Simulation summary

formula	space group	functional	result
Hf₃NbZn₁₂	P4/mmm	DFT (r2SCAN)	Nb–Zn nearest-neighbor distance 2.76 Å; smallest zinc–zinc separation d_min 2.76 Å; Hf–Zn nearest-neighbor distance 2.80 Å
Y₅P₄Te	Immm	DFT (r2SCAN)	Y–P nearest-neighbor distance 2.74 Å; Y–Te nearest-neighbor distance 2.90 Å
TiV2Rh5	Pbam	DFT (r2SCAN)	Ti–Rh nearest-neighbor distance 2.53 Å; V–Rh nearest-neighbor distance 2.56 Å
Cd3SiO5	P4/nmm	DFT (r2SCAN)	Si–O nearest-neighbor distance 1.63 Å; Cd–O nearest-neighbor distance 2.14 Å
Ca2FeNpO6	P-1	r2SCAN+U	Fe–O nearest-neighbor distance 1.99 Å; Np–O nearest-neighbor distance 2.03 Å; Ca–O nearest-neighbor distance 2.32 Å
Nb12PtAl3	Pmmm	DFT (r2SCAN)	smallest niobium–niobium separation d_min 2.49 Å; Nb–Al nearest-neighbor distance 2.86 Å; Nb–Pt nearest-neighbor distance 2.87 Å
W₂Ni₃Si Laves phase	-	DFT (r2SCAN)	smallest nickel–nickel separation d_min 2.32 Å; Ni–Si nearest-neighbor distance 2.33 Å; W–Ni nearest-neighbor distance 2.71 Å
Ba₄Cd₃Tl	I4/mmm	DFT (r2SCAN)	Ba–Cd nearest-neighbor distance 3.67 Å; Ba–Tl nearest-neighbor distance 3.67 Å
CeCmPo₆	Amm2	r2SCAN+rVV10	smallest polonium–polonium separation d_min 3.21 Å; closest curium–polonium separation 3.33 Å; Ce–Po nearest-neighbor distance 3.34 Å
Zr₅Co₄Ru	P4/mmm	DFT (r2SCAN)	Zr–Co nearest-neighbor distance 2.78 Å; Zr–Ru nearest-neighbor distance 2.81 Å
Ca₂MnCl₆	Pnnm	r2SCAN+U+rVV10	Mn–Cl nearest-neighbor distance 2.54 Å; Ca–Cl nearest-neighbor distance 2.71 Å
Y₃Rh₄In₇	C2/m	DFT (r2SCAN)	Rh–In nearest-neighbor distance 2.64 Å; Y–Rh nearest-neighbor distance 3.06 Å
La4NiAl12	Im-3m	DFT (r2SCAN)	Ni–Al nearest-neighbor distance 2.53 Å; smallest aluminum–aluminum separation d_min 2.93 Å; La–Al nearest-neighbor distance 3.14 Å
Fr₂CoMnS₄	Fddd	r2SCAN+rVV10	Co–S nearest-neighbor distance 2.20 Å; Mn–S nearest-neighbor distance 2.23 Å; Fr–S nearest-neighbor distance 3.57 Å
Pd8AuBi2	Imm2	DFT (r2SCAN)	smallest palladium–palladium separation d_min 2.65 Å; Pd–Bi nearest-neighbor distance 2.73 Å; Pd–Au nearest-neighbor distance 2.78 Å
Hf4PdGa	I422	DFT (r2SCAN)	Pd–Ga nearest-neighbor distance 2.64 Å; Hf–Pd nearest-neighbor distance 2.84 Å